Simulation summary

Sr3GeSe4 (I-43m, No. 217) by HSE06 => computed bandgap 3.03 eV
AuIn2S3Cl (R-3m, No. 166) by r2SCAN+rVV10 => computed bandgap 0.59 eV
NiFeTi2O6 (P-1) by r2SCAN+U => computed bandgap 1.63 eV
Sr3Gd(BO3)3 (R-3, No. 148) by HSE06 => computed bandgap 5.96 eV
LuWN3 (C2/c), no spin by r²SCAN => computed bandgap 2.43 eV
costibite (CoSbS) by HSE06 => computed bandgap 0.60 eV [expt.: CoSbS (phase not stated): band gap = 0.69 eV (from high-temperature resistivity, resistivity Arrhenius fit)]
Cd15PbGe8Si8P32 (P-4, No. 81) by r2SCANh => computed bandgap 1.05 eV
Mg5ScNb5SiO21 (P1) by r2SCANh => computed bandgap 4.95 eV